DFT results

Q: What does r2SCAN+rVV10 give for Ag₄Ga in I4/m, tetragonal?
A: The compression modulus is 108 GPa.

Q: What does the RPA on parting layers (on PBEsol's orbitals, with r2SCAN+rVV10's spacing and relaxation) give for MgAl2Se4 in R-3m?
A: The ACFDT-RPA exfoliation energy E_exf is 10.3 meV/Å^2.

Task: estimate the optB86b-vdW result for CaAs₂O₆ in P-31m, trigonal.
Answer: formation energy from the elements -1.92 eV/atom

Q: What does r2SCAN give for Pd₂AuHg in Fm-3m, cubic?
A: The cell volume per atom is 16.9 A^3/atom.

Task: estimate the r2SCAN result for the (01-12) surface of LiGdTe₂ in P3m1, trigonal.
Answer: surface energy per unit area 0.35 J m⁻²

Q: What does r2SCAN+rVV10 give for Ca₂CdAs₂ in Cm, monoclinic?
A: The ρ is 4.62 g/cm³, the ΔE vs. competing phases is -49 meV atom⁻¹ and the cohesive energy is 3.50 eV/atom.

Q: What does r2SCAN+rVV10 give for ScCdSn in Cmmm?
A: The shear modulus is 40 GPa and the elastic modulus is 101 GPa.

Task: estimate the r2SCAN result for the neutral point defect V_O in MgSc₂Zr₄O₁₂ in P-1, triclinic.
Answer: total magnetic moment difference (cell with one vacancy minus perfect cell) 0.00 μB

Task: estimate the the study of a defect (r2SCAN+rVV10, against HSE06's band edges, with one trapped carrier's self-interaction removed) result for the point defect Cu_Zn in ordered Cd₀.₂Zn₀.₈Te₀.₈Se₀.₂ in Imm2, orthorhombic.
Answer: ΔEf of the defect at midgap under optimal growth conditions for its formation -0.03 eV and ΔHf of the defect at EF = E_VBM + Eg/2 on its energetically preferred site, in its most favorable growth limit -0.03 eV

Task: estimate the r2SCAN+rVV10 result for the (001) surface of Zn₃Al₂Te₆ in P1, triclinic (remark: may be polar).
Answer: surface energy per unit area 0.51 J m⁻²

Task: estimate the HSE06 result for PbZrO₄ in I4₁/a, tetragonal.
Answer: calculated smallest direct gap 2.97 eV

Task: estimate the r2SCAN result for AgCd₂InS₄ in Cm, monoclinic.
Answer: cell volume per atom 25.0 A^3/atom

Q: What does r2SCAN+U give for Lu₂₄Cu₇MnO₄₈ in P-1, triclinic?
A: The shear modulus is 75 GPa and the elastic modulus is 196 GPa.

Q: What does r2SCAN give for GdSc₂N₃ in P-3m1, trigonal?
A: The ρ is 6.32 g/cm³, the ΔE vs. competing phases is 74 meV atom⁻¹, the cohesive energy is 6.38 eV/atom and the density of states at the Fermi level is 0.01 per eV per atom.

Task: estimate the r2SCAN result for the (210) surface of Sr₃MoN₄ in Pbca, orthorhombic.
Answer: surface energy per unit area 0.98 J m⁻²

Task: estimate the r2SCAN+rVV10 with independent particles and G0W0's gap result for Re₃Se₄Cl in P-1, triclinic (gap: G0W0, wavelength: 589, thickness: 500).
Answer: spread of the absorption onset energy E_onset between polarisations 0.12 eV, optical absorption coefficient α at 589 nm 0.00 per μm, photovoltaic efficiency limit for an absorber thickness of 500 nm 17.9 % and electronic contribution to the relative permittivity at the independent-particle level 10.65